amorphous InGaZnO4 (a-InGaZnO4), O atom (neighbours Ga at 1.85 Å (which has 4 O), Zn at 1.97 Å (4 O), Ga at 2.09 Å (5 O), Zn at 2.11 Å (6 O); 2.4 Å from the defect) at interstitial H (charge 0; as H on metal; nearest metals Zn at 1.7 Å, Ga at 2.2 Å, Zn at 2.8 Å, Ga at 2.8 Å and Ga at 3.0 Å) by DFT (r2SCAN) (remark: a learned potential made the glass; this form is never the stable one in HSE06) -> local s spin magnetization inside the PAW sphere 0.003 electrons, p-projected spin density integrated over the atomic PAW sphere 0.055 electrons
In-Ga-Zn oxide (amorphous, 1:1:4 metal atomic ratio), Zn atom (neighbours O at 1.90, 1.93 and 2.01 Å; nearest metal Zn at 2.75 Å; 1.76 Å from the defect) at an O vacancy (charge +1; the missing O was bonded to 1 In and 2 Zn; nearest metals Zn at 1.8 Å, In at 1.9 Å, Zn at 1.9 Å, Zn at 2.9 Å and In at 3.0 Å) by DFT (r2SCAN) (remark: a learned potential made the glass; this form is never the stable one in HSE06) -> local s spin magnetization inside the PAW sphere 0.019 electrons, p-projected spin density integrated over the atomic PAW sphere 0.037 electrons, d component of the site-projected spin magnetisation (PAW sphere) 0.012 electrons